First-principles data

## α-cristobalite SiO2(101) with 4.9 single silanols per nm², band of the O-H stretch of OH bonded to Hf (the 2nd highest in wavenumber of 3 such; one mode per cell) at the reacting site before the step Hf-O-H* + GaMe3 → Hf-O-GaMe2* + CH4 (earlier: HfCl4 binds at O-H and loses Cl as HCl, then H2O replaces the grafted group's Cl with OH, releasing HCl (three times)), 1.6 nm² cell
DFT (PBEsol) results
remark: not checked against measurements
infrared intensity (per cell, field normal to the surface): 0.8 km/mol

## (2×1)-reconstructed Si(100) surface with each dimer capped by one NH2 and one H and all NH2 on the same side of the row, band of the antisymmetric N-H stretch of NH2 bonded to Si (3 modes per cell) at the reacting site before the step N-H* + SiMe3(NMe2) → N-SiMe3* + HNMe2, A_cell = 1.2 nm²
r²SCAN+rVV10 results
remark: not checked against measurements
infrared intensity (per cell, field normal to the surface): 3.1 km/mol